DFT results

* GaS₂ in No. 115: r2SCAN+rVV10 magnetic moment per atom 0.00 μ_B/atom
* GaSi2Sb in Cc: r2SCAN+rVV10 theoretical density 4.29 g/cc, energy relative to the most stable decomposition products 104 meV/atom, cohesive energy 3.86 eV/atom
* Sr₂MoO₄ in No. 139: r2SCAN+U mean atomic volume 14.3 A^3/atom
* GeSi₂Te₅ in No. 14, compare: mixture: BEEF-vdW against the same mixture relaxed again (remark: relaxed again to an a axis 6% longer than its try's) reaction energy for formation from competing phases with the BEEF-vdW functional 14 meV/atom
* PdSi₃ in No. 64: r²SCAN mean atomic volume 15.1 A^3/atom
* CuCo₂O₃ in No. 156: r2SCAN+U mean atomic volume 10.6 A^3/atom
* CuCoO2 in C2/m: r2SCAN+U E_form -1.01 eV/atom
* (010) LaCoNi₄ surface in No. 65: r²SCAN surface energy σ 1.86 J m-2